Simulation summary

* tungsten trioxide (space group P2_1/c): DFT (r2SCAN) pressure coefficient of the mean refractive index 20.26 10⁻³ per GPa, highest photoelastic stress coefficient 82.03 per TPa, maximum M2 (longitudinal acoustic mode) 137.37 10⁻¹⁵ s³/kg, maximum Brillouin figure of merit n⁷p²/(ρv) 2846.7 10⁻⁹ m² s/kg